At the DFT (LDA) level, Zn,O-codoped wurtzite GaN with 4.17% of the cation sites occupied by Zn and 4.17% of the anion sites by O (stress-free, one quasi-random Ga46Zn2N46O2 cell, uniform polarization reversal through the layered hexagonal structure) shows a half the switched polarization along c of 134.3 μC cm⁻².
At the LAK on r²SCAN geometries level, an O atom (bonded to 4 In; 3.35 Å from the defect) at interstitial H (charge -1; as H on metal; nearest metals In at 1.8 Å, In at 1.9 Å, In at 3.2 Å, In at 3.3 Å and In at 3.4 Å) in am-In2O3 (remark: such values missed their lab check; a learned potential made the glass; usually not the lowest form at this charge; includes a lasting rearrangement of the glass) shows a ¹⁷O quadrupole coupling C_Q (eQV_zz/h) of -4.04 MHz.
According to LAK, single missing O atom in a stack of amorphous Ta2O5 between two TiN(001) electrodes with 5.2 further O atoms per nm² (4.2 Å from the electrode's outer plane at interface 2, in the amorphous Ta2O5, at a site bonded to 2 Ta, 8.6×10¹³ per cm²) (remark: one site in one model; only metastable here; only its sign was checked against measurements) has an electron barrier shift (positive for an increase in effective work function) of 0.02 eV.
At the DFT (r2SCAN) level, interstitial N2 in a-InGaZnO4 (Fermi level at the conduction band minimum, against N2 gas) (remark: a learned potential made the glass; not checked against measurements; without dispersion) shows a s.d. of the q = 0 defect formation energy (DFE) among sites next to voids of 0.49 eV.
According to HSE06 + transition-state theory with a kT/h prefactor, a vacant N site near the interface of Si3N4 on both polar faces of GaN (1.5 Å into the amorphous Si3N4 from interface 1, the Ga face, (0001), of GaN against Si3N4, total charge +1, reaction: the N vacancy + H2 → 2 H on its cations) (remark: one path at one site in one model; the bonds that change differ from those named; not checked against measurements) has a common logarithm of the forward rate coefficient in s⁻¹, with zero-point correction, at 125 °C of 6.1, a common logarithm of the forward rate coefficient in s⁻¹, with zero-point correction, at 400 °C of 9.1, a common logarithm of the zero-point-corrected back-reaction rate in s⁻¹ at 125 °C of 1.3 and a common logarithm of the zero-point-corrected back-reaction rate in s⁻¹ at 400 °C of 6.3.
At the DFT-PBEsol level, off-center substitutional F at the Mo site in Mo1 Si2 (#139) (remark: not checked against measurements) shows an E_f − E_f,min for F sites, Mo-rich limit bounded by zero native defect formation energy of 5.01 eV, an E_f − E_f,min for F sites, Si-rich limit bounded by zero native defect formation energy of 0.00 eV and a ΔEf relative to the most stable F site (midpoint chemical potentials) of 0.69 eV.
According to r²SCAN+rVV10//rev-vdW-DF2, Hacac adsorbed on Al/Sc-terminated Al3Sc(111) (Hacac: acetylacetone (enol)) (remark: the same calculation in rev-vdW-DF2 missed its lab check) has an adsorption energy E_ads (negative = bound) of -1.78 eV and an E_form (ref. CH4(g), H2O(g), H2(g)) of 4.24 eV.
According to optB88-vdW on rev-vdW-DF2 geometries, an ordered monolayer of the thiol C8H18S (R-SH → RS* + H*, R = octyl, H* on a surface anion) on bare rutile TiO2(110) (5.23 molecules per nm², 2 per cell) (remark: this kind of calculation missed its lab check; sensitive to the slab's thickness; such changes were mostly too negative; not every molecule is bonded to the surface; protons moved, so the layer isn't quite the equation's product) has a work function shift relative to the uncoated surface, from the vacuum potential step in the absence of band bending of -1.63 eV.
According to rev-vdW-DF2//r²SCAN+rVV10, the reaction HF(g) → HF(surface, split or whole) on monoclinic HfO2(-111) bearing 2.3 terminal and 2.3 bridging OH groups per nm², after uptake of 6.1 HF per nm² (1.31 nm² cell) (remark: not checked against measurements; a rebuilt layer, which a real surface needn't reach) has a mean energy of reaction for building up this coverage from zero of -1.47 eV and a ΔEr averaged over the coverage interval starting at 4.6 nm⁻² and ending at this coverage of -1.01 eV.
At the LAK level, Hf1 Ni2 Sb1 (#194) (r2SCAN structure) shows a G/A (ballistic) across (0001) of 0.318 ×10¹⁵ S/m², a G/A (ballistic) across (10-10) of 0.556 ×10¹⁵ S/m², a G/A (ballistic) across (11-20) of 0.557 ×10¹⁵ S/m² and a G/A (ballistic) across (10-11) of 0.525 ×10¹⁵ S/m².
At the ωB97M-V//ωB97X-D3(BJ) level, an intermediate of the gas-phase oxidative addition Mo(CH2CHCH2)Cp(CO) + Si2H6 → Mo(CH2CHCH2)(SiH3)2Cp(CO) (singlet, with both the old and the new bonds) (remark: not checked against measurements) shows a relative enthalpy ΔH at 298 K (isolated reactants taken as zero) of -140.9 kJ/mol.
At the transition-state theory on rev-vdW-DF2//r²SCAN+rVV10 level, trimethoxy(phenyl)silane adsorbed on amorphous SiO2 surface with an OH density of 4.1 nm⁻² (1.45 nm² cell) (remark: not checked against measurements; one patch of a glass that a learned potential made; the slab has a lower form) shows an Arrhenius desorption activation energy of the intact molecule at 250 °C of 1.27 eV, a log10 of the molecular desorption rate constant in s⁻¹ at 150 °C of 4.9, a log10 of the molecular desorption rate constant in s⁻¹ at 250 °C of 7.8, a log10 of the molecular desorption rate constant in s⁻¹ at 350 °C of 9.7 and a log10 of the molecular desorption rate constant in s⁻¹ at 450 °C of 11.1.
According to LAK on r²SCAN geometries, a Zn atom (neighbours O at 1.87, 1.93, 2.01 and 2.03 Å; nearest metal Zn at 2.97 Å; 4.43 Å from the defect) at an O vacancy (charge +1; the missing O was bonded to 1 In, 1 Ga and 1 Zn; nearest metals Ga at 1.7 Å, In at 2.3 Å, Zn at 2.4 Å, In at 2.9 Å and Zn at 3.2 Å) in amorphous InGaZnO_x (In/Ga/Zn molar ratio 4/2/3) (remark: a learned potential made the glass; it may ionize in a larger cell; this form is never the stable one in HSE06) has an integrated s spin density within the atom's PAW sphere of 0.003 electrons, a p-electron spin moment of the atom within its PAW sphere of 0.002 electrons and a nd↑ − nd↓ in the atom's PAW sphere of 0.002 electrons.
At the transition-state theory on rev-vdW-DF2//r²SCAN+rVV10 level, the etch step F2(g) → 2 F (together on a further Si), with the surface's Si-Si and Si-H parted (the first reaction of F2 near the Si-Si dimer bond of (*Si)2(*SiH)SiF) on Si(100)-(2×1) surface with every surface dimer terminated by one H per atom (1.18 nm² cell) (remark: r2SCAN+rVV10 missed its lab check on barriers; another bond may react more easily; the saddle may be that of another motion) shows a log10 r (r in s⁻¹ per free site) from the gas phase at 1 Torr, 250 °C of 4.6 and a log10 r (r in s⁻¹ per free site) from the gas phase at 1 Torr, 600 °C of 4.4.
According to scalar-relativistic Hartree-Fock, an isolated pair of neutral B and Zr atoms (lowest electronic state found, relative to the separate atoms) (remark: not checked against measurements) has an interaction energy ΔE_int at 0.125 Å of 9360.0 eV, an interaction energy ΔE_int at 0.15 Å of 6757.3 eV, an interaction energy ΔE_int at 0.2 Å of 3935.1 eV, an interaction energy ΔE_int at 0.25 Å of 2557.7 eV, an interaction energy ΔE_int at 0.3 Å of 1744.3 eV and an interaction energy ΔE_int at 0.35 Å of 1206.7 eV.
At the r²SCAN+rVV10 level, the reaction H2 → H* + H* on clean TiC(100) surface (1.21 nm² cell) shows a H-H distance at the transition state, for a bond that the reaction breaks of 1.22 Å, a minimum possible magnitude of the transition state's imaginary frequency of 854 cm⁻¹ and a zero-point vibrational energy (ZPVE) correction to the transition-state energy vs separated reactants of 0.05 eV.
According to r²SCAN on r²SCAN+rVV10 geometries, the reaction Si-O + HF → Si-F + H-O of one molecule with one Si-O bond in amorphous Si-O-C network in which 9% of the atoms are C and none are H (model stoichiometry Si42C10O64) (at one 1.7 Å bond picked for a low transition state, with the attacked Si bonded to 3 O and 1 C, and the leaving O to 2 Si at an angle of 125° to the bond) (remark: the same calculation in r2SCAN+rVV10 missed its lab check on reaction energies; the glass is a bond-switching model) has an energy of reaction from the separated gas molecule and glass, negative when energetically favored of -1.75 eV.
According to r²SCAN+rVV10, a Si atom (in ClH2Si; bonded to 2 H and Cl, and to 3 Mo of the surface) of the adsorbed product of the step SiH2Cl2 → SiH2Cl* + Cl* on pristine Mo(110) (coverage 0.89 per nm²) (remark: the product may have lower forms) has a Si-H bond distance of 1.72 Å, a Si-Cl bond distance of 2.06 Å, a length of the shortest bond from silicon to surface molybdenum of 2.50 Å, a largest Si(adsorbate)–Mo(surface) bond distance of 2.56 Å and a height along the surface normal, measured from the adsorbate-free slab's topmost heavy atom of 1.9 Å.
At the transition-state theory on rev-vdW-DF2//r²SCAN+rVV10 (no better than guessing on published processes) level, the initial uptake of MoO2Cl2 after the inhibitor butanethiol (100 Pa; a layer with a one-molecule gap in each cell wherever it stays) on clean C54 TiSi2(001) versus amorphous HfO2 with 6.7 OH groups per nm² (precursor at 10 Pa) (remark: this method missed its lab check on sticking probabilities; first steps on ideal surfaces, not a film's selectivity; one patch of a glass that a learned potential made; the limits are for a further step that takes 1 s or no time; the slab has a lower form; this approach missed its lab check on selectivity; uptake on TiSi2(001) is rough) shows a lower limit of log10 of the uptake rate on TiSi2(001) over that on HfO2 at 250 °C of 0.0 and an upper limit of log10 of the uptake rate on TiSi2(001) over that on HfO2 at 250 °C of 1.2.
According to rev-vdW-DF2, SiF3(ads) → SiF2(ads) + F(ads) on the W(110) surface has a r(F···Si) of the scissile bond in the transition structure of 2.50 Å, a ν‡ (magnitude of the imaginary frequency, fixed slab) of 127 cm⁻¹, a q_ads(TS), net Bader charge of -0.90 e and a zero-point energy correction to the forward activation energy of -0.03 eV.
According to transition-state theory on optB88-vdW//r²SCAN+rVV10, (cyclopentadienyl)trimethoxohafnium adsorbed on a full inhibitor layer of acetic acid (bound by AcOH + NH2* → C2H3O2* + NH3; 4.3 per nm²) on NH2/NH-terminated amorphous Si3N4 (4.3 NH2/nm², 4.3 NH/nm²) (1.16 nm² cell, gas at 10 Pa) (remark: not checked against measurements; one patch of a glass that a learned potential made; the slab has a lower form; with estimated vibrations) has a log10 of the equilibrium fractional coverage of the molecular (non-dissociated) precursor state at 250 °C, ignoring its reactions of -11.0.
According to RPBE//rev-vdW-DF2, the reaction N2* → 2 N* on Sc/Si-terminated ScSi(010) (axes c < a < b) (remark: an earlier saddle may be higher; no saddle was found on the path) has a barrier along the proposed path, relative to the adsorbed reactant of 0.44 eV and a barrier along the proposed path, relative to the gas-phase reactant of 0.20 eV.
At the r²SCAN+rVV10 level, a gain peak (mostly the umbrella of CH3 bonded to C) in the infrared difference spectrum (after less before, reacting groups only, field normal to the surface, 20 cm-1 line width) of the step EtSH → SEt* + H* (EtSH dissociates at a bond to H) on bare Co(0001) surface (0.8 nm² cell) (remark: not checked against measurements; the product may have lower forms) shows an IR intensity gained per cell (single-line equivalent at equal height) of 1.1 km/mol.
According to PBE0-D3(BJ)//ωB97X-D3(BJ), the post-reaction complex of the ligand exchange MoF6 + AlI3 → MoF5I + AlFI2 in the gas phase (singlet) (remark: not checked against measurements) has a relative enthalpy ΔH at 298 K (isolated reactants taken as zero) of -61.4 kJ/mol.
According to rev-vdW-DF2, Cu(iPr-amd) adsorbed on Al-terminated θ-CuAl2(001) precovered with 21.9 Cu per nm² (1.83 nm² cell, iPr-amd: N,N'-diisopropylacetamidinate) (remark: this method missed its lab check on clean surfaces; the surface itself rearranges; the layer rearranges into a lower form than its reference; the layer is metastable) has an adsorption energy E_ads (negative = bound) of -4.43 eV and an E_ads − E_ads(clean surface), positive if weaker of -0.11 eV.
At the one-shot HSE06 on r²SCAN+rVV10 orbitals and geometries level, a freestanding (10-10)-oriented film of wurtzite GaN (P63mc, 6 cation layers thick) (2×1 cell, with 2 NH3 taken up on each face per 33 Å² cell) (remark: not checked against measurements; sensitive to the arrangement of H; the k-mesh can miss a band edge) shows an electron affinity E_vac − EC (bulk EC, avg. of both faces) of 2.72 eV.
According to DFT (r2SCAN), the 12 O atoms (those within 4 Å of the defect) at an O vacancy holding one H (charge -1; as H on metal; the missing O was bonded to 3 In and 1 Zn; nearest metals Zn at 1.8 Å, In at 2.2 Å, In at 2.7 Å, In at 2.8 Å and In at 3.4 Å) in amorphous InGaZnO_x (In/Ga/Zn molar ratio 2/1/1) (remark: not checked against measurements; a learned potential made the glass; it may ionize in a larger cell; metals trap two of the electrons, and in HSE06 such forms are almost never as stable as charge +1; without the cell's charged background, about 0.2 eV higher per unit of positive charge) has a mean O 1s binding energy shift in the initial-state approximation, relative to the same atoms without the defect of 0.17 eV.
At the rev-vdW-DF2 level, Ni(CH3CH(CH3)NCHCNCH(CH3)CH3) adsorbed on Si-terminated NiSi2(111) shows a d(Ni–N) in the adsorbate of 1.96 Å.
At the HSE06 ΔSCF on r²SCAN geometries level, an In atom (with a share of the trapped electrons; neighbours O at 2.22, 2.30, 2.31 and 2.42 Å; nearest metal Ga at 2.57 Å; 2.07 Å from the defect) at an O vacancy holding one H (charge -1; as H on metal; the missing O was bonded to 2 In, 1 Ga and 1 Zn; nearest metals Ga at 1.9 Å, Zn at 1.9 Å, In at 2.1 Å, In at 2.3 Å and In at 3.7 Å) in amorphous In-Ga-Zn oxide (In:Ga:Zn = 3:1:2) (remark: not checked against measurements; a learned potential made the glass; metals trap two of the electrons, and in HSE06 such forms are almost never as stable as charge +1; without the cell's charged background, about 0.2 eV higher per unit of positive charge) shows an In 3d core-level binding energy shift relative to the In average in the defect-free film of 0.11 eV.
According to hybrid DFT (HSE06), Mn_Mo with an adjacent Se vacancy in freestanding single-layer 2H-MoSe2 (remark: the spin is unsure; may be a broken-symmetry spin state; such sites, shapes and spins missed their lab check) has a total spin magnetization for charge state 0 of 1 μB.
According to rev-vdW-DF2 with HSE06 band edges, the Cl interstitial (Cl_i) in wurtzite ZnO (with the pure elements as reservoirs) (remark: a lower state may be missing; not checked against measurements) has a formation energy with the Fermi level at midgap of 2.83 eV and a thermodynamically stable charge state at EF = E_VBM + Eg/2 of 1 e.
According to hybrid DFT (HSE06), N_O in amorphous In-Ga-Zn-O (In:Ga:Zn = 3:1:1) (at an O site originally bonded to In at 2.12 Å, In at 2.24 Å, In at 2.34 Å, In at 2.37 Å, Fermi level at the conduction band minimum, against ½N2 and ½O2) (remark: a learned potential made the glass; not checked against measurements, and a related check on crystals missed; one site in one model) has a formation energy of the defect in the -1 charge state of 4.10 eV.